First-principles data

Compound  Space group  Case  Functional  Result
cubic yttrium platinum antimonide YPtSb  No. 216  -  HSE06 hybrid DFT  high-frequency dielectric constant 15.7; refractive index 3.97; refractive index anisotropy (Δn) 0.000; normal-incidence reflectivity from ε∞ 0.357; electronic polarizability αe 14.2 Å³ per formula unit
rhombohedral SrLa3Mn3CrO12  No. 146  600 K  r2SCAN+U  frequency below which phonons contribute 50% of κL 101 cm-1; frequency below which phonons contribute 90% of κL 440 cm-1